DFT results

DFT-r2SCAN predicts that the Si–vacancy complex (Si_Al–V_La) in rhombohedral lanthanum aluminate (charge -2, C1 symmetry, atom: the defect's Si, with 6 O as neighbours) has an on-site force constant (stiffest axis, with all other atoms held) of 26.0 eV/Å², an on-site force constant (middle axis, with all other atoms held) of 24.0 eV/Å² and an on-site force constant (softest axis, with all other atoms held) of 21.0 eV/Å².
DFT-r2SCAN gives the F–vacancy complex (F_O–V_Si) in sinoite (disilicon dinitride oxide) (charge -1, C1 symmetry, atom: the defect's F, with 1 Si as neighbours) an on-site force constant (stiffest axis, with all other atoms held) of 35.9 eV/Å², an on-site force constant (middle axis, with all other atoms held) of 3.68 eV/Å² and an on-site force constant (softest axis, with all other atoms held) of 2.74 eV/Å².